Computed values

- distrontium cuprate (Sr₂CuO₃) in Immm, -1.5% biaxial strain in the (100) plane: r²SCAN longest Sr–neighbour distance in the first coordination sphere 2.630 angstrom, strain along the (100) plane normal 1.018 %
- ordered Ba₀.₅Sr₀.₅Al₂S₄ in C222, -2% biaxial strain in the (100) plane: HSE longest Sr–neighbour distance in the first coordination sphere 3.159 angstrom, strain along the (100) plane normal 0.672 %
- Ba₂SrY₃Ag₃Sn₃ in Imm2, -1% biaxial strain in the (100) plane: r²SCAN longest Sr–neighbour distance in the first coordination sphere 3.312 angstrom, strain along the (100) plane normal 0.987 %
- Sr₂HfPtO₆ in C2/m, at 20 GPa: HSE longest Sr–neighbour distance in the first coordination sphere 3.149 angstrom, dilatation ΔV/V -8.490 %
- Sr₂RuCuZn₆ in C2/m, +2% biaxial strain in the (001) plane: r²SCAN longest Sr–neighbour distance in the first coordination sphere 4.303 angstrom, strain along the (001) plane normal -2.380 %